ferroelectric LiNbO₃, (11-20) biaxial strain, ε = -0.5%; LDA; theoretical Eg^dir 3.633 eV [measured: unstrained LiNbO3 (R3c): smallest direct gap = 4.3 eV (single crystal, 298 K, direct transition)]
α-Sn, -2% strain applied along the [110] axis; HSE06 (remark: doubtful); theoretical Eg^dir 0.255 eV [measured: unstrained Sn (α, Fd-3m): band gap = 0.0 eV (0 K)]